Relaxed structures from a DFT study of these cases:
- Ti on Si's site with added H near the interface of Si4O5N2 on Si(001)
- Ti on Si's site near the interface of Si4O5N2 on Si(001)

They can include metastable forms and reference structures, such as a clean host or a free molecule. Learned potentials proposed many of the starting structures, and made any amorphous part.

A periodic cell (H7N22O54Si153Ti, charge -1), relaxed in r2SCAN:
237
Lattice="11.5491 0 0 0 11.5491 0 -0.5436 -0.5228 28.8671" pbc="T T T"
O 10.915 7.285 0.154
O 0.394 11.339 0.282
O 3.301 11.311 0.303
Si 10.299 11.408 0.486
Si 2.198 3.547 0.644
Si 9.301 3.831 0.559
O 5.143 6.013 0.574
Si 4.567 7.524 0.636
Si 4.943 11.239 0.612
Si 5.2 3.272 0.818
Si 9.47 7.438 0.996
Si 2.269 7.578 1
Si 1.845 11.339 1.104
Si 9.558 1.776 1.797
O 5.552 8.061 1.819
Si 9.547 9.57 1.948
Si 5.468 5.228 2.022
Si 1.789 5.515 2.006
Si 5.48 1.442 2.12
Si 1.835 1.813 2.217
Si 9.374 5.504 2.216
Si 5.528 9.651 2.273
Si 1.814 9.412 2.364
Si 7.576 1.704 3.246
Si 11.35 1.843 3.396
Si 11.4 5.546 3.413
Si 7.382 5.596 3.399
Si 7.609 9.64 3.376
Si 3.644 5.547 3.49
Si 11.334 9.443 3.5
Si 3.691 1.708 3.618
Si 3.683 9.552 3.727
Si 7.479 3.635 4.707
Si 7.488 7.597 4.691
Si 7.573 -0.08 4.805
Si 11.372 3.688 4.839
Si 11.348 7.486 4.798
Si 11.356 11.434 4.771
Si 3.689 3.671 4.899
Si 3.69 7.498 4.862
Si 3.633 11.432 5.041
Si 9.397 3.686 6.123
Si 9.397 7.519 6.12
Si 1.736 3.666 6.221
Si 5.633 3.657 6.199
Si 1.726 7.518 6.175
Si 5.631 7.541 6.174
Si 1.659 11.42 6.245
Si 5.648 11.411 6.213
Si 9.467 11.428 6.177
Si 9.436 1.792 7.536
Si 5.637 5.609 7.539
Si 9.399 5.602 7.504
Si 1.698 9.458 7.527
Si 5.606 9.465 7.544
Si 9.431 9.464 7.497
Si 1.712 1.768 7.602
Si 5.614 1.755 7.582
Si 1.734 5.61 7.564
Si 3.668 1.741 8.913
Si 7.531 1.753 8.923
Si 11.336 1.78 8.928
Si 3.687 5.619 8.906
Si 7.528 5.611 8.927
Si 11.326 5.6 8.888
Si 3.637 9.479 8.867
Si 7.527 9.474 8.902
Si 11.342 9.469 8.89
Si 11.336 7.545 10.229
Si 3.647 -0.179 10.276
Si 7.51 -0.162 10.3
Si 11.343 -0.154 10.272
Si -0.182 3.683 10.283
Si 3.678 3.665 10.257
Si 7.515 3.671 10.263
Si 3.647 7.578 10.251
Si 7.514 7.556 10.263
Si 1.72 -0.154 11.639
Si 5.562 -0.162 11.649
Si 1.765 3.647 11.637
Si 9.431 3.629 11.608
Si 5.595 3.684 11.624
Si 1.694 7.519 11.602
Si 9.443 7.586 11.619
Si 5.578 7.658 11.605
Si 9.439 -0.179 11.669
Si 9.471 5.596 12.843
Si 5.524 5.692 12.849
Si 1.681 9.451 12.936
Si 9.444 1.737 13.041
Si 5.556 1.758 13.009
Si 1.758 5.579 12.964
Si 1.761 1.742 13.061
Si 5.602 9.531 13.086
Si 9.412 9.472 13.08
Si 7.505 5.756 14.048
Si -0.216 5.414 14.246
Si 3.692 5.688 14.325
Si -0.183 1.678 14.427
Si 7.482 1.706 14.366
Si -0.178 9.391 14.364
Si 3.689 1.841 14.454
Si 7.523 9.613 14.507
Ti 3.564 9.398 14.644
Si 7.335 3.829 15.289
Si -0.116 7.343 15.521
Si 7.512 7.536 15.594
Si 3.605 3.823 15.723
Si -0.161 -0.275 15.797
Si -0.266 3.577 15.828
Si 3.778 -0.028 15.858
Si 3.739 7.394 16.007
Si 7.622 -0.021 16.052
H 3.55 9.432 16.384
Si 9.074 3.842 16.753
Si 5.633 4.404 16.801
Si 9.486 7.074 16.759
Si 1.761 0.226 17.01
H 1.57 1.713 17.036
Si 5.795 6.738 16.976
Si 1.666 6.815 16.958
Si 1.689 4.336 17.063
Si 5.592 -0.008 17.335
N 9.299 5.417 17.408
Si 9.696 -0.055 17.455
O 8.327 2.763 17.818
O 1.351 7.807 18.247
O 5.409 10.138 18.243
O 6.051 3.943 18.363
N 9.771 7.626 18.405
O 10.262 1.1 18.521
N 5.694 1.344 18.489
O 6.305 6.937 18.53
O 9.473 10.231 18.46
Si 6.925 2.604 18.645
O 1.997 3.686 18.554
Si 9.713 6 18.938
Si 1.861 -0.055 19.343
Si 9.393 8.929 19.412
O 11.146 5.442 19.459
O 3.425 8.664 19.549
N 3.573 -0.108 19.636
Si 4.443 9.937 19.551
Si 1.817 8.365 19.68
Si 4.559 1.312 19.816
Si 7.156 7.047 19.897
Si 10.88 1.31 20.023
N 1.057 1.479 19.963
Si 1.934 3.026 20.035
N 7.81 8.654 20.021
N 1.197 9.985 20.044
N 8.506 5.911 20.127
O 7.421 2.338 20.158
N 3.495 2.52 20.59
O 1.373 7.098 20.695
O 7.56 -0.309 20.82
Si 0.461 5.698 20.814
O 10.383 9.015 20.754
O 5.414 9.684 20.826
O 10.61 -0.014 20.907
O 10.155 2.49 20.883
O 1.338 4.29 20.977
H 6.172 6.823 20.957
Si 7.02 9.734 21.07
Si -0.092 10.186 21.165
Si 7.057 1.179 21.258
N 5.377 1.152 21.381
Si 9.03 5.629 21.728
N 10.762 5.856 22.03
H 2.903 0.521 22.104
Si 3.882 1.61 22.088
O 8.641 4.142 22.233
Si 9.269 2.657 22.254
O 8.021 1.632 22.478
O 8.116 6.673 22.569
O 7.327 9.257 22.607
O 0.545 10.365 22.664
Si 7.24 7.802 23.312
O 5.652 7.41 23.363
O 10.208 2.438 23.546
O 3.941 2.052 23.661
H 1.293 4.751 23.717
Si 10.967 6.15 23.714
O 10.8 7.736 24.063
Si 1.014 10.88 24.152
H 7.085 4.37 24.329
N 0.869 5.454 24.308
O 3.232 8.076 24.327
O 2.522 -0.081 24.372
O 9.661 5.522 24.468
O 0.066 0.544 24.634
Si 4.714 7.5 24.678
Si 3.582 1.033 24.918
Si 10.497 1.663 24.929
N 7.841 7.738 24.919
N 0.883 9.473 25.116
N 7.117 4.94 25.162
Si 8.391 6.076 25.313
Si 10.909 8.746 25.332
O 4.92 0.265 25.416
O 4.606 6.016 25.365
O 9.793 9.909 25.421
Si 2.202 8.492 25.533
O 9.211 0.917 25.579
N 5.382 8.61 25.811
O 10.998 2.78 25.972
Si 1.355 5.542 25.961
Si 7.063 8.823 26.027
N 7.276 10.546 26.013
O 3.031 1.936 26.143
Si 5.738 5.133 26.158
O 1.82 7.069 26.214
Si 8.903 11.013 26.226
O 2.484 4.462 26.388
Si 5.936 -0.089 26.647
O 2.964 9.377 26.639
O 10.884 7.907 26.711
N 5.101 3.661 26.784
N 8.872 6.147 26.94
Si 3.406 3.278 27.011
N 0.009 5.25 27.002
Si 4.456 9.093 27.161
O 6.496 1.288 27.296
Si -0.391 3.61 27.341
O 6.296 6.025 27.408
Si 10.461 6.504 27.418
O 7.454 8.374 27.546
O 9.228 11.012 27.818
Si 6.083 2.744 27.921
Si 7.628 6.788 27.942
N 5.103 10.528 27.872
O 0.732 2.822 28.183
O 4.371 7.875 28.202
O 9.899 3.591 28.321
O 7.44 3.439 28.458
H 1.207 7.303 28.512
N 3.194 2.98 28.724

A periodic cell (H7N22O54Si153Ti, net moment 1 μB), relaxed in r2SCAN:
237
Lattice="11.5491 0 0 0 11.5491 0 -0.5436 -0.5228 28.8671" pbc="T T T"
O 10.911 7.294 0.167
O 0.392 11.346 0.289
O 3.3 11.319 0.311
Si 10.298 11.416 0.49
Si 2.195 3.555 0.649
Si 9.295 3.842 0.566
O 5.141 6.021 0.58
Si 4.565 7.532 0.643
Si 4.941 11.248 0.618
Si 5.198 3.28 0.823
Si 9.464 7.446 1.004
Si 2.266 7.587 1.002
Si 1.843 11.347 1.108
Si 9.555 1.784 1.8
O 5.546 8.066 1.831
Si 5.466 5.236 2.026
Si 1.786 5.525 2.007
Si 9.545 9.579 1.952
Si 5.479 1.45 2.125
Si 1.833 1.821 2.22
Si 9.37 5.513 2.224
Si 5.526 9.658 2.278
Si 1.812 9.42 2.368
Si 7.575 1.713 3.247
Si 11.348 1.852 3.396
Si 7.378 5.606 3.404
Si 11.399 5.556 3.412
Si 7.608 9.649 3.379
Si 3.64 5.557 3.492
Si 11.332 9.452 3.502
Si 3.69 1.717 3.62
Si 3.681 9.561 3.73
Si 7.479 3.644 4.707
Si 7.487 7.607 4.692
Si 7.572 -0.069 4.806
Si 11.374 3.698 4.836
Si 11.347 7.494 4.798
Si 11.355 11.444 4.771
Si 3.688 3.681 4.899
Si 3.689 7.507 4.863
Si 3.632 11.443 5.043
Si 9.4 3.697 6.117
Si 9.397 7.526 6.118
Si 9.467 -0.109 6.177
Si 1.736 3.677 6.22
Si 5.633 3.667 6.197
Si 1.725 7.527 6.175
Si 5.63 7.55 6.173
Si 1.657 11.431 6.244
Si 5.649 11.423 6.211
Si 9.44 1.807 7.532
Si 5.638 5.618 7.537
Si 9.403 5.609 7.502
Si 1.696 9.468 7.523
Si 5.608 9.476 7.539
Si 9.433 9.473 7.489
Si 1.711 1.78 7.6
Si 5.615 1.767 7.579
Si 1.732 5.619 7.563
Si 3.668 1.754 8.908
Si 7.535 1.773 8.914
Si 11.337 1.794 8.926
Si 3.687 5.624 8.902
Si 7.53 5.613 8.922
Si 11.327 5.608 8.889
Si 3.638 9.489 8.856
Si 7.531 9.483 8.894
Si 11.34 9.477 8.885
Si 3.647 7.588 10.237
Si 7.531 7.561 10.247
Si 11.334 7.556 10.225
Si 3.647 -0.17 10.263
Si 7.531 -0.145 10.277
Si 11.335 -0.145 10.263
Si -0.185 3.693 10.288
Si 3.676 3.674 10.257
Si 7.512 3.68 10.271
Si 1.716 -0.148 11.621
Si 5.579 -0.137 11.609
Si 9.428 3.641 11.615
Si 1.765 3.658 11.638
Si 5.587 3.691 11.633
Si 1.699 7.518 11.591
Si 5.589 7.639 11.572
Si 9.446 7.594 11.623
Si 9.441 -0.163 11.673
Si 9.469 5.606 12.848
Si 5.524 5.702 12.859
Si 1.638 9.455 12.92
Si 1.731 1.74 13.049
Si 5.567 1.751 13.008
Si 9.438 1.751 13.048
Si 1.748 5.589 12.969
Si 5.719 9.536 13
Si 9.423 9.485 13.079
Si 7.506 5.766 14.055
Si -0.222 5.428 14.255
Si 3.684 5.711 14.334
Si -0.193 1.696 14.44
Si 7.48 1.719 14.382
Si 3.67 1.808 14.419
Si -0.182 9.396 14.391
Ti 3.655 9.458 14.425
Si 7.549 9.617 14.53
Si 7.333 3.845 15.302
Si -0.12 7.349 15.54
Si 7.514 7.537 15.606
Si 3.605 3.814 15.75
Si -0.182 -0.258 15.803
Si -0.269 3.597 15.841
Si 3.74 -0.008 15.974
Si 3.733 7.464 15.997
Si 7.624 -0.01 16.066
H 3.717 9.859 16.158
Si 9.071 3.854 16.77
Si 5.631 4.42 16.816
Si 9.484 7.082 16.781
Si 1.671 6.845 16.973
Si 5.785 6.761 16.985
Si 1.699 0.228 17.077
H 1.595 1.72 17.061
Si 1.687 4.35 17.087
Si 5.621 -0.005 17.387
N 9.295 5.426 17.424
Si 9.691 -0.044 17.483
O 8.321 2.77 17.828
O 1.353 7.83 18.262
O 5.396 10.135 18.261
O 6.048 3.956 18.375
N 9.766 7.636 18.422
O 10.267 1.112 18.536
N 5.688 1.359 18.503
O 6.298 6.952 18.535
O 9.466 10.237 18.475
O 1.986 3.687 18.57
Si 6.925 2.619 18.664
Si 9.708 6.008 18.958
Si 1.85 -0.046 19.404
Si 9.383 8.936 19.433
O 11.144 5.453 19.471
N 3.568 -0.096 19.647
O 3.417 8.676 19.567
Si 4.435 9.945 19.584
Si 1.809 8.375 19.708
Si 4.552 1.327 19.84
Si 7.146 7.055 19.912
N 1.05 1.488 19.997
N 7.798 8.664 20.033
Si 10.87 1.321 20.05
Si 1.928 3.038 20.06
N 8.495 5.919 20.14
N 1.191 9.992 20.08
O 7.417 2.345 20.172
N 3.49 2.531 20.606
O 1.366 7.105 20.709
O 7.552 -0.297 20.828
Si 0.451 5.706 20.834
O 10.373 9.022 20.772
O 10.595 -0.01 20.918
O 10.144 2.502 20.898
O 5.409 9.699 20.851
O 1.331 4.3 20.992
H 6.153 6.827 20.962
Si 7.018 9.744 21.092
Si -0.108 10.193 21.197
Si 7.054 1.188 21.278
N 5.373 1.165 21.395
Si 9.02 5.64 21.746
N 10.753 5.866 22.042
H 2.902 0.532 22.117
Si 3.88 1.623 22.112
O 8.629 4.152 22.244
Si 9.262 2.67 22.276
O 8.016 1.641 22.495
O 8.105 6.693 22.571
O 7.329 9.272 22.624
O 0.529 10.382 22.687
Si 7.235 7.814 23.33
O 5.647 7.427 23.37
O 10.206 2.449 23.559
O 3.938 2.065 23.679
H 1.251 4.719 23.748
Si 10.963 6.16 23.73
O 10.802 7.746 24.076
Si 1.008 10.895 24.178
H 7.079 4.377 24.339
N 0.864 5.461 24.316
O 3.228 8.091 24.336
O 2.518 -0.069 24.381
O 9.65 5.533 24.47
O 0.065 0.562 24.656
Si 4.708 7.512 24.688
Si 3.578 1.041 24.936
Si 10.491 1.676 24.946
N 7.839 7.746 24.932
N 0.878 9.485 25.133
N 7.11 4.95 25.171
Si 8.385 6.082 25.326
Si 10.905 8.758 25.347
O 4.917 0.274 25.426
O 4.6 6.026 25.371
O 9.79 9.921 25.424
Si 2.199 8.504 25.543
O 9.203 0.929 25.588
N 5.379 8.62 25.821
O 10.986 2.8 25.983
Si 1.352 5.551 25.971
Si 7.06 8.832 26.04
N 7.272 10.554 26.021
O 3.024 1.944 26.157
Si 5.732 5.143 26.166
O 1.812 7.08 26.219
Si 8.899 11.023 26.232
O 2.479 4.47 26.397
Si 5.935 -0.08 26.656
O 10.876 7.919 26.725
O 2.961 9.386 26.651
N 5.096 3.67 26.791
Si 3.402 3.288 27.02
N 0.008 5.262 27.015
N 8.869 6.153 26.951
Si 4.454 9.103 27.17
O 6.495 1.298 27.303
Si -0.394 3.623 27.354
O 6.291 6.035 27.415
Si 10.458 6.514 27.43
O 7.451 8.383 27.559
O 9.226 11.02 27.824
Si 6.081 2.753 27.925
N 5.102 10.538 27.88
Si 7.622 6.795 27.951
O 0.729 2.829 28.19
O 4.371 7.887 28.214
O 9.9 3.606 28.339
O 7.437 3.45 28.464
H 1.203 7.315 28.516
N 3.192 2.989 28.733

A periodic cell (H7N22O54Si153Ti, net moment 1 μB), relaxed in r2SCAN:
237
Lattice="11.5491 0 0 0 11.5491 0 -0.5436 -0.5228 28.8671" pbc="T T T"
O 10.919 7.293 0.159
O 0.409 11.35 0.289
O 3.319 11.323 0.316
Si 10.314 11.416 0.491
Si 9.305 3.842 0.563
O 5.167 6.026 0.589
Si 4.587 7.536 0.649
Si 4.96 11.253 0.622
Si 2.204 3.561 0.651
Si 5.207 3.286 0.825
Si 9.475 7.45 1
Si 2.287 7.59 1.005
Si 1.86 11.351 1.11
Si 9.573 1.787 1.799
O 5.57 8.074 1.834
Si 5.487 5.238 2.035
Si 1.806 5.53 2.01
Si 9.565 9.582 1.954
Si 5.5 1.458 2.13
Si 1.852 1.825 2.221
Si 9.389 5.516 2.22
Si 5.55 9.665 2.283
Si 1.833 9.424 2.369
Si 7.601 1.72 3.255
Si 11.369 1.857 3.393
Si 7.406 5.603 3.414
Si 11.419 5.565 3.409
Si 7.633 9.654 3.386
Si 3.66 5.562 3.497
Si 11.354 9.457 3.503
Si 3.709 1.724 3.622
Si 3.702 9.568 3.733
Si 7.522 3.647 4.728
Si 7.518 7.61 4.699
Si 7.602 -0.063 4.814
Si 11.405 3.706 4.828
Si 11.374 7.5 4.798
Si 11.381 11.45 4.77
Si 3.715 3.686 4.905
Si 3.713 7.513 4.865
Si 3.655 11.449 5.046
Si 9.458 3.701 6.138
Si 9.432 7.534 6.127
Si 1.68 -0.111 6.247
Si 9.501 -0.101 6.184
Si 1.756 3.685 6.219
Si 5.663 3.671 6.2
Si 1.749 7.536 6.177
Si 5.658 7.555 6.173
Si 5.674 11.43 6.213
Si 5.671 5.622 7.536
Si 9.464 5.622 7.518
Si 1.723 9.477 7.527
Si 5.636 9.481 7.537
Si 9.477 9.482 7.498
Si 1.734 1.789 7.601
Si 5.647 1.772 7.583
Si 9.506 1.806 7.555
Si 1.758 5.627 7.563
Si 3.689 1.768 8.9
Si 7.582 1.791 8.902
Si -0.167 5.639 8.933
Si 3.712 5.627 8.891
Si 7.577 5.613 8.906
Si -0.169 9.487 8.911
Si 3.667 9.5 8.854
Si 7.567 9.494 8.881
Si -0.152 1.766 8.981
Si 3.664 7.586 10.22
Si 7.597 7.56 10.216
Si 3.663 -0.151 10.251
Si 7.597 -0.125 10.25
Si -0.161 3.699 10.297
Si 3.688 3.685 10.254
Si 7.534 3.693 10.27
Si -0.129 7.598 10.292
Si -0.109 -0.182 10.352
Si 5.627 -0.055 11.525
Si 5.639 7.635 11.488
Si 1.78 3.65 11.645
Si 9.444 3.643 11.618
Si 5.598 3.711 11.626
Si 9.487 7.605 11.626
Si 9.483 -0.167 11.678
Si 1.794 7.612 11.688
Si 1.838 11.304 11.752
Si 9.476 5.613 12.847
Si 5.532 5.74 12.835
Si 5.641 9.582 12.804
Si 1.728 5.603 12.945
Si 9.445 1.749 13.047
Si 5.561 1.777 13.003
Si 1.758 1.734 13.059
Si 9.493 9.485 13.09
Si 2.12 9.425 13.232
Si 7.499 5.782 14.042
Si -0.226 5.412 14.264
Si 3.658 5.714 14.289
Si -0.188 1.659 14.432
Si 7.474 1.728 14.368
Si 3.676 1.826 14.443
Si -0.022 9.397 14.377
Si 7.505 9.662 14.478
Ti 4.472 9.228 14.903
Si 7.298 3.862 15.282
Si -0.179 7.347 15.532
Si 7.453 7.574 15.571
Si 3.554 3.836 15.743
Si -0.174 -0.282 15.817
Si 3.718 -0.083 15.816
Si 11.23 3.55 15.826
H 3.092 8.745 16.038
Si 7.593 0.005 16.068
Si 3.528 7.218 16.161
Si 9.026 3.85 16.758
Si 5.583 4.429 16.795
Si 9.42 7.087 16.779
Si 1.742 0.198 17.04
Si 5.738 6.79 16.991
H 1.633 1.692 17.066
Si 1.599 4.269 17.099
Si 1.456 6.703 17.081
Si 5.534 0.01 17.319
N 9.258 5.425 17.413
Si 9.675 -0.051 17.473
O 8.271 2.764 17.807
O 5.322 10.123 18.186
O 6.007 3.959 18.345
O 1.252 7.788 18.305
N 9.73 7.63 18.412
O 10.233 1.108 18.535
N 5.639 1.348 18.486
O 6.297 6.957 18.52
O 9.452 10.232 18.47
Si 6.873 2.611 18.643
O 1.962 3.631 18.571
Si 9.683 6.003 18.95
Si 1.826 -0.068 19.377
Si 9.367 8.934 19.429
O 11.123 5.456 19.465
O 3.377 8.656 19.518
Si 4.399 9.929 19.537
N 3.541 -0.116 19.645
Si 1.773 8.357 19.721
Si 4.52 1.306 19.835
Si 7.135 7.052 19.91
Si 10.842 1.302 20.046
N 1.021 1.456 19.993
N 7.783 8.659 20.026
Si 1.897 3.001 20.067
N 8.476 5.911 20.136
N 1.168 9.976 20.078
O 7.371 2.347 20.153
N 3.461 2.509 20.611
O 1.36 7.083 20.733
O 7.525 -0.302 20.806
Si 0.431 5.69 20.836
O 10.358 9.005 20.767
O 5.387 9.677 20.793
O 10.562 -0.027 20.916
O 10.122 2.489 20.895
H 6.129 6.821 20.947
O 1.298 4.275 20.983
Si 6.989 9.741 21.071
Si -0.127 10.184 21.196
Si 7.027 1.184 21.26
N 5.349 1.145 21.387
Si 9.002 5.634 21.744
N 10.734 5.856 22.039
H 2.886 0.51 22.124
Si 3.86 1.603 22.111
O 8.608 4.146 22.239
Si 9.241 2.663 22.271
O 7.992 1.635 22.476
O 8.089 6.696 22.56
O 7.291 9.272 22.607
O 0.517 10.376 22.684
Si 7.219 7.817 23.323
O 5.634 7.421 23.37
O 10.18 2.446 23.559
O 3.927 2.055 23.676
H 1.233 4.706 23.747
Si 10.955 6.158 23.725
O 10.799 7.745 24.068
Si 1.003 10.892 24.172
H 7.072 4.382 24.336
N 0.859 5.46 24.309
O 3.225 8.096 24.337
O 2.513 -0.074 24.387
O 9.64 5.534 24.463
O 0.059 0.563 24.638
Si 4.703 7.514 24.691
Si 3.574 1.036 24.938
Si 10.488 1.676 24.943
N 7.833 7.752 24.922
N 0.876 9.485 25.131
N 7.104 4.956 25.167
Si 8.379 6.088 25.322
Si 10.903 8.756 25.34
O 4.916 0.272 25.424
O 4.594 6.031 25.379
O 9.789 9.92 25.42
Si 2.196 8.505 25.546
O 9.208 0.93 25.598
N 5.377 8.625 25.819
O 11.002 2.797 25.974
Si 1.351 5.55 25.964
Si 7.058 8.836 26.036
N 7.275 10.557 26.02
O 3.027 1.942 26.16
Si 5.729 5.148 26.167
O 1.811 7.078 26.213
Si 8.903 11.021 26.236
O 2.478 4.468 26.39
Si 5.938 -0.076 26.654
O 10.877 7.917 26.717
O 2.959 9.382 26.658
N 5.098 3.673 26.791
N 8.869 6.158 26.945
Si 3.405 3.289 27.02
N 0.008 5.26 27.008
Si 4.456 9.107 27.172
O 6.498 1.303 27.299
Si -0.388 3.62 27.348
O 6.294 6.039 27.414
Si 10.459 6.513 27.423
O 7.454 8.386 27.553
O 9.236 11.011 27.826
Si 6.085 2.757 27.924
Si 7.626 6.8 27.95
N 5.108 10.542 27.879
O 0.734 2.835 28.194
O 4.385 7.892 28.218
O 9.899 3.598 28.321
O 7.44 3.452 28.468
H 1.222 7.313 28.518
N 3.2 2.995 28.734

A periodic cell (H7N22O54Si153Ti, net moment 1 μB), relaxed in r2SCAN:
237
Lattice="11.5491 0 0 0 11.5491 0 -0.5436 -0.5228 28.8671" pbc="T T T"
O 10.917 7.292 0.162
O 0.397 11.346 0.284
O 3.304 11.319 0.305
Si 10.302 11.413 0.486
Si 2.2 3.552 0.642
Si 9.301 3.839 0.561
O 5.143 6.019 0.576
Si 4.569 7.531 0.638
Si 4.946 11.246 0.611
Si 5.202 3.277 0.818
Si 9.47 7.445 0.999
Si 2.27 7.588 0.998
Si 1.847 11.347 1.103
Si 9.559 1.783 1.796
O 5.549 8.066 1.827
Si 9.549 9.579 1.948
Si 5.468 5.234 2.021
Si 1.79 5.524 2
Si 5.483 1.448 2.122
Si 1.837 1.822 2.216
Si 9.374 5.512 2.218
Si 5.529 9.658 2.272
Si 1.816 9.421 2.363
Si 7.578 1.716 3.243
Si 11.352 1.855 3.392
Si 7.382 5.607 3.397
Si 11.402 5.559 3.407
Si 7.611 9.653 3.374
Si 3.643 5.558 3.487
Si 11.336 9.456 3.498
Si 3.693 1.72 3.615
Si 3.684 9.565 3.725
Si 7.481 3.648 4.704
Si 7.489 7.611 4.685
Si 7.574 -0.065 4.802
Si 11.375 3.702 4.833
Si 11.349 7.498 4.793
Si 11.357 11.449 4.767
Si 3.69 3.684 4.895
Si 3.691 7.511 4.856
Si 3.633 11.447 5.039
Si 9.402 3.703 6.116
Si 9.398 7.534 6.112
Si 1.659 -0.111 6.241
Si 9.468 -0.1 6.173
Si 1.738 3.683 6.215
Si 5.634 3.674 6.193
Si 1.727 7.534 6.168
Si 5.632 7.557 6.167
Si 5.65 11.43 6.207
Si 9.44 1.813 7.534
Si 5.638 5.626 7.532
Si 9.403 5.619 7.497
Si 1.697 9.475 7.517
Si 5.607 9.483 7.534
Si 9.432 9.483 7.483
Si 1.712 1.788 7.597
Si 5.615 1.774 7.576
Si 1.734 5.627 7.557
Si 3.669 1.765 8.905
Si 7.533 1.78 8.916
Si 11.34 1.802 8.927
Si 3.688 5.638 8.897
Si 7.531 5.626 8.917
Si 11.328 5.619 8.882
Si 3.638 9.5 8.851
Si 7.53 9.496 8.889
Si 11.34 9.489 8.877
Si 3.646 7.601 10.234
Si 7.53 7.575 10.242
Si 11.332 7.569 10.215
Si 3.647 -0.159 10.259
Si 7.522 -0.138 10.282
Si 11.341 -0.139 10.264
Si -0.185 3.707 10.282
Si 3.675 3.689 10.251
Si 7.511 3.695 10.266
Si 1.724 -0.129 11.624
Si 5.569 -0.117 11.616
Si 9.427 3.644 11.609
Si 1.764 3.671 11.632
Si 5.585 3.708 11.627
Si 1.692 7.554 11.584
Si 9.446 7.6 11.613
Si 5.59 7.679 11.569
Si 9.441 -0.163 11.666
Si 9.468 5.612 12.84
Si 5.536 5.733 12.84
Si 1.727 5.616 12.947
Si 1.675 9.482 12.935
Si 9.438 1.75 13.038
Si 5.552 1.778 13.009
Si 5.687 9.567 13.024
Si 1.744 1.762 13.05
Si 9.43 9.483 13.073
Si 7.506 5.77 14.053
Si -0.227 5.423 14.253
Si 3.676 5.743 14.292
Si -0.191 1.681 14.424
Si 7.478 1.708 14.365
Si 3.669 1.831 14.441
Si -0.17 9.408 14.383
Ti 3.656 9.258 14.483
Si 7.551 9.63 14.516
Si 7.332 3.835 15.278
Si -0.133 7.351 15.526
Si 7.518 7.549 15.596
Si 3.587 3.85 15.73
Si -0.167 -0.258 15.809
Si 3.77 -0.099 15.79
Si -0.285 3.574 15.825
Si 7.62 -0.017 16.06
Si 3.715 7.279 16.178
H 3.64 8.887 16.275
Si 9.059 3.84 16.757
Si 5.633 4.393 16.796
Si 9.479 7.068 16.783
Si 1.775 0.174 17.014
H 1.671 1.67 17.037
Si 5.847 6.718 17.009
Si 1.578 6.779 17.025
Si 1.654 4.312 17.081
Si 5.57 -0.038 17.314
N 9.292 5.409 17.422
Si 9.69 -0.059 17.47
O 8.306 2.744 17.796
O 5.363 10.101 18.206
O 6.032 3.913 18.35
O 1.3 7.81 18.278
N 9.769 7.615 18.421
O 10.25 1.099 18.528
N 5.67 1.316 18.467
O 9.475 10.217 18.461
Si 6.909 2.572 18.63
O 1.986 3.659 18.555
O 6.331 6.903 18.556
Si 9.714 5.988 18.957
Si 1.853 -0.074 19.36
Si 9.393 8.922 19.427
O 11.154 5.437 19.466
O 3.406 8.646 19.532
Si 4.429 9.917 19.545
N 3.566 -0.127 19.633
Si 1.8 8.356 19.713
Si 4.55 1.293 19.815
Si 7.171 7.031 19.933
Si 10.87 1.302 20.034
N 1.049 1.459 19.962
Si 1.929 3.005 20.044
N 7.811 8.643 20.029
O 7.412 2.31 20.137
N 8.513 5.895 20.147
N 1.192 9.975 20.07
N 3.491 2.501 20.585
O 1.377 7.08 20.715
O 7.555 -0.323 20.811
Si 0.46 5.68 20.833
O 10.382 9.007 20.766
O 5.411 9.668 20.807
O 10.595 -0.024 20.908
O 10.151 2.487 20.887
O 1.335 4.27 20.978
H 6.171 6.812 20.977
Si 7.014 9.723 21.075
Si -0.102 10.184 21.189
Si 7.055 1.164 21.254
N 5.375 1.136 21.372
Si 9.034 5.619 21.753
N 10.765 5.843 22.043
H 2.906 0.507 22.105
Si 3.884 1.597 22.091
O 8.634 4.132 22.244
Si 9.267 2.649 22.264
O 8.017 1.622 22.47
O 8.117 6.678 22.569
O 7.316 9.254 22.61
O 0.534 10.376 22.68
Si 7.238 7.799 23.324
O 5.651 7.405 23.368
O 10.208 2.427 23.549
O 3.946 2.047 23.658
Si 10.973 6.149 23.729
H 1.255 4.702 23.754
O 10.809 7.735 24.069
Si 1.015 10.886 24.17
H 7.086 4.367 24.338
N 0.875 5.453 24.316
O 3.234 8.08 24.33
O 2.526 -0.079 24.374
O 9.658 5.523 24.467
O 0.073 0.552 24.653
Si 4.713 7.5 24.684
Si 3.586 1.033 24.922
Si 10.498 1.666 24.941
N 7.844 7.739 24.924
N 0.885 9.476 25.124
N 7.116 4.944 25.167
Si 8.392 6.075 25.322
Si 10.911 8.749 25.339
O 4.925 0.269 25.418
O 4.604 6.017 25.372
O 9.796 9.912 25.419
Si 2.205 8.496 25.538
O 9.211 0.92 25.586
N 5.385 8.612 25.814
O 10.993 2.795 25.972
Si 1.36 5.546 25.971
Si 7.065 8.825 26.032
N 7.278 10.547 26.014
O 3.032 1.941 26.141
Si 5.738 5.136 26.164
O 1.82 7.074 26.218
Si 8.905 11.014 26.228
O 2.486 4.465 26.395
Si 5.941 -0.086 26.649
O 2.968 9.381 26.643
O 10.883 7.912 26.718
N 5.103 3.663 26.787
N 8.875 6.148 26.947
Si 3.409 3.28 27.013
N 0.014 5.256 27.012
Si 4.46 9.098 27.163
O 6.502 1.291 27.298
Si -0.39 3.616 27.346
O 6.297 6.028 27.413
Si 10.464 6.509 27.427
O 7.457 8.377 27.551
O 9.23 11.011 27.82
Si 6.087 2.746 27.921
Si 7.628 6.791 27.947
N 5.107 10.534 27.873
O 0.733 2.822 28.183
O 4.378 7.883 28.208
O 9.903 3.598 28.328
O 7.441 3.446 28.46
H 1.207 7.317 28.512
N 3.197 2.981 28.726
